DFT results

AlN (Fm-3m), -2.4% biaxial strain in the (001) plane / HISS / calculated band gap: 6.85 eV [lab value: unstrained AlN (hexagonal): band gap = 6.2 eV (300 K, direct)]
titanium(IV) oxide (P2₁/c, No. 14) / DD-r²SCANH / calculated band gap: 6.93 eV [lab value: TiO2 (TiO2(B)): band gap = 3.0 eV (n-type)]
SnCu₂Ni (Amm2, No. 38), same cell size and shape as AgCu₂Sn / LDA / calculated band gap: 0.00 eV
CdB₂SiO₆ (R-3, No. 148) / SCAN+rVV10 / calculated band gap: 4.90 eV
cubic Laves phase Cr₂Nb, biaxially strained by +1.5% in the (001) plane, cell otherwise fixed / GGA-PBEsol / calculated band gap: 0.00 eV
strontium orthogermanate (I4/mmm, No. 139), +2% equibiaxial strain in (001) / PBEsol+D3(BJ)-ATM / calculated band gap: 2.84 eV
Hg₆SSe₄Te (P3m1, No. 156), same cell size and shape as Cd₆SSe₄Te / mTASK / calculated band gap: 0.00 eV
Cd₃Mg₃S₄Te₂ (P3m1, No. 156), same cell size and shape as Mg₃Zn₃S₄Te₂ / HSE / calculated band gap: 1.43 eV
AlGa₂Sb₃ (C222₁, No. 20) / HSE / calculated band gap: 1.17 eV
PtCuRu₂O₈ (Immm, No. 71), biaxially strained by -1.5% in the (100) plane, cell otherwise fixed / GGA-PBEsol / calculated band gap: 0.00 eV
Sn₃SiGe (R3m, No. 160) / r²SCAN+D3(BJ)-ATM / calculated band gap: 0.00 eV
CuCOBr (Pmn21) / SOGGA11-X / calculated band gap: 5.67 eV
AlAg₂NaF₆ (Fm-3m, No. 225) / HSE / calculated band gap: 4.38 eV
InKS (P2₁/m, No. 11) / HSE / calculated band gap: 1.51 eV
CsCl₃ (R-3m, No. 166) / r²SCAN0 / calculated band gap: 4.98 eV
Ba3WO6 (R-3) / HSE / calculated band gap: 4.50 eV